DFT results

CsCl-type AgCd was studied in RPBE (remark: not checked against measurements; the lattice has imaginary phonons at 295 K in one or more functionals), where its ρ₀λ product (constant mean free path approximation) equals 9.43 ×10⁻¹⁶ Ω m². Nb2Be17 (R-3m) (r2SCAN structure) was studied in GGA-PBEsol, where its ρ₀λ product along a (constant mean free path approximation) equals 15.8 ×10⁻¹⁶ Ω m², its ρλ along the c axis at constant λ equals 14.1 ×10⁻¹⁶ Ω m² and its constant-mean-free-path ρλ (harmonic mean over the three principal axes) equals 15.2 ×10⁻¹⁶ Ω m².